Simulation summary

When the Ni/Si-terminated NiSi(111) surface dosed with Ni(tmeda)Cl2 and then SiH2Cl2 during thermal ALD of NiSi (doses: 10 Pa for 2 s then 100 Pa for 10 s, with 5 s purges, tmeda: tetramethylethylenediamine) is calculated with a mean-field microkinetic model on rev-vdW-DF2 (worse than guessing on published processes) (remark: this model missed its lab check; growth from the precursor alone may be false; the model has no sink for the precursor's carbon, so any that stays limits growth; some by-products' volatility is assumed; self-limited growth, off the film's composition), the net Ni deposition per ALD cycle at 300 °C is 4.5 atoms/nm² and the net Si deposition per ALD cycle at 300 °C is 2.4 atoms/nm².

We ran a mean-field microkinetic model on rev-vdW-DF2 (worse than guessing on published processes) on thermal ALD of NiSi2 on Si-terminated NiSi2(111) from NiCp2, then SiH3N(CH3)2 (doses: 10 Pa for 2 s then 100 Pa for 10 s, with 5 s purges) (remark: this model missed its lab check; growth from the precursor alone may be false; the model has no sink for the precursor's carbon, so any that stays limits growth; self-limited growth) and found that its net Ni deposition per ALD cycle at 300 °C is 3.8 atoms/nm², its net Si deposition per ALD cycle at 300 °C is 7.6 atoms/nm², its net Ni deposition per ALD cycle at 400 °C is 3.9 atoms/nm² and its net Si deposition per ALD cycle at 400 °C is 7.8 atoms/nm².